W6CoPtNi4 [#38], ε_biax = -1.5% in the (100) plane by DFT (PBEsol) → density of states within about 0.4 eV of the Fermi level 0.780 states/eV per atom, energy relative to the unstrained cell 11.89 meV/atom, mean in-plane stress, positive in tension -9.791 GPa
Os2Au5Si [#55], using the Fe2Au5Si cell parameters by optB86b-vdW → density of states within about 0.4 eV of the Fermi level 0.652 states/eV per atom
SrCaNb2O6 [#31], under uniaxial strain of +2.25% in the [010] direction, other dimensions fixed by DFT (PBEsol) → density of states within about 0.4 eV of the Fermi level 0.304 states/eV per atom, energy relative to the unstrained cell 4.694 meV/atom, uniaxial stress, positive in tension 5.572 GPa
Ti2Pt3S3Se7 [#156], external pressure of 2 GPa by rev-vdW-DF2 → density of states within about 0.4 eV of the Fermi level 0.339 states/eV per atom
HfZrTi2Te8 [#10], ε_[100] = -0.75%, uniaxial by r2SCAN+D3(BJ) → density of states within about 0.4 eV of the Fermi level 0.378 states/eV per atom, energy relative to the unstrained cell 0.425 meV/atom, uniaxial stress, positive in tension -0.619 GPa
Mg2Si [Pnma] by HSE06 hybrid DFT → density of states within about 0.4 eV of the Fermi level 0.129 states/eV per atom
Fe2Co2Al3Si [#99] by DFT (PBEsol) → density of states within about 0.4 eV of the Fermi level 0.643 states/eV per atom, spin polarisation near the Fermi level -14.09 %, largest spin moment on one atom 0.472 μB, energy relative to the P4/mmm order with 8% unlike pairs -14.67 meV/atom
LaTi7O12 [#204] by r2SCAN meta-GGA → density of states within about 0.4 eV of the Fermi level 0.505 states/eV per atom, spin polarisation near the Fermi level 82.02 %, largest spin moment on one atom 1.194 μB
Pb3Si4C2Ge5 [#160] by TASK → density of states within about 0.4 eV of the Fermi level 0.155 states/eV per atom
GdY2Zn6Al6 [#69] by HISS → density of states within about 0.4 eV of the Fermi level 0.214 states/eV per atom, spin polarisation near the Fermi level -2.94 %, largest spin moment on one atom 7.122 μB
MnAu8Cu2 [#12], ε_biax = -1.5% in the (100) plane by HSE06 hybrid DFT → density of states within about 0.4 eV of the Fermi level 0.232 states/eV per atom, spin polarisation near the Fermi level -3.50 %, largest spin moment on one atom 4.499 μB
SrCa7Ni4 [#1], ε_biax = +4.5% in the (100) plane by DFT (PBEsol) → density of states within about 0.4 eV of the Fermi level 0.847 states/eV per atom, energy relative to the unstrained cell 14.63 meV/atom, mean in-plane stress, positive in tension 1.607 GPa
Hf4CN2 [#1] by optPBE-vdW → density of states within about 0.4 eV of the Fermi level 0.292 states/eV per atom
Ti9Zn3CN2 [#164] by r2SCAN meta-GGA → density of states within about 0.4 eV of the Fermi level 0.625 states/eV per atom
TaMoW2Co8 [#156] by DFT (PBEsol) (remark: doubtful: the average over energy may be far from the value at the Fermi level itself, and can even change the other way) → density of states within about 0.4 eV of the Fermi level 1.468 states/eV per atom
Sr4Zn8SnGeSi6 [I-42m], at 5 GPa by DFT (PBEsol) → density of states within about 0.4 eV of the Fermi level 0.171 states/eV per atom
Ir2Co3AgNi2Al8 [#38], using the Ir2AgPt3Ni2Al8 cell parameters by r2SCAN meta-GGA → density of states within about 0.4 eV of the Fermi level 0.310 states/eV per atom, spin polarisation near the Fermi level 14.04 %, largest spin moment on one atom 1.365 μB
Ti3VSiC2 [#63] by DFT (PBEsol) → density of states within about 0.4 eV of the Fermi level 0.454 states/eV per atom, shear modulus (Hill average) 128.4 GPa, Young's modulus (Hill average) 319.0 GPa, Poisson's ratio (Hill average) 0.242, longitudinal speed of sound in a polycrystal 8.768 km/s, transverse speed of sound in a polycrystal 5.116 km/s
Lu8AsP3Sb4 [#139] by r2SCAN+SOC → density of states within about 0.4 eV of the Fermi level 0.100 states/eV per atom
Zr3Bi2Sb [#63] by M11-L → density of states within about 0.4 eV of the Fermi level 0.531 states/eV per atom
Au5InF8 [#166] by r2SCAN meta-GGA → density of states within about 0.4 eV of the Fermi level 0.671 states/eV per atom
TiVRh [#13], external pressure of 5 GPa by r2SCAN meta-GGA → density of states within about 0.4 eV of the Fermi level 0.947 states/eV per atom
Al3Se3S [#166] by DFT (PBEsol) → density of states within about 0.4 eV of the Fermi level 0.258 states/eV per atom, shear modulus (Hill average) 19.22 GPa, Young's modulus (Hill average) 52.94 GPa, elastic constant C11 100.5 GPa, elastic constant C12 55.55 GPa, elastic constant C13 53.48 GPa
Sc6CoNi [Cmmm] by DFT (PBEsol) → density of states within about 0.4 eV of the Fermi level 1.384 states/eV per atom, spin polarisation near the Fermi level 1.49 %, largest spin moment on one atom 0.103 μB, energy relative to the I4/mmm order -1.347 meV/atom